{"compound": "VLiTe2", "space_group": "P6_3/mmc, no. 194", "method": "PBEsol", "computed minimum direct band gap [eV]": 0.561}
{"compound": "Be4TeSe3", "space_group": "Amm2", "method": "r2SCAN", "remark": "without LO-TO splitting", "highest optical phonon frequency at Γ [cm⁻¹]": 562}
{"compound": "Cs2AgAs", "space_group": "Cmcm", "system": "+3% biaxial strain in the (001) plane", "method": "r2SCAN+D4", "remark": "without LO-TO splitting", "highest optical phonon frequency at Γ [cm⁻¹]": 211}
{"compound": "CdInYLa", "space_group": "F-43m, no. 216", "method": "PBEsol", "elastic stiffness c44 [GPa]": 44.32, "Poisson's ratio (Voigt–Reuss–Hill average)": 0.303, "longitudinal sound velocity vl (polycrystalline) [km/s]": 3.688, "polycrystalline shear wave velocity [km/s]": 1.961, "θD from the mean sound velocity [K]": 216.4}
{"compound": "PtFrF6", "space_group": "R-3m, no. 166", "system": "+2% biaxial strain in the (0001) plane", "method": "HSE03", "remark": "doubtful: the cell isn't fully relaxed", "near-Fermi-level density of states (DOS, window half-width ≈ 0.2 eV) [states/eV per atom]": 0.701, "energy difference ΔE with respect to the unstrained lattice [meV per atom]": 0.193, "⟨σ∥⟩ (tension positive) [GPa]": 0.357}
{"compound": "BaSrSi", "space_group": "P4_2/mmc, no. 131", "method": "HLE17", "directionally averaged hole effective mass (harmonic mean) [m₀]": 0.716}
{"compound": "ordered Hf0.2Ti0.8Se2", "space_group": "P-3m1, no. 164", "method": "r2SCAN+rVV10", "lowest optical-branch frequency at the BZ center (negative for an imaginary mode) [cm⁻¹]": 14.87}
{"compound": "CdSe", "space_group": "P2_1/m, no. 11", "system": "at 1.5 GPa", "method": "PET-MAD-S 1.6 (machine-learned potential)", "lowest optical-branch frequency at the BZ center (negative for an imaginary mode) [cm⁻¹]": 31.13}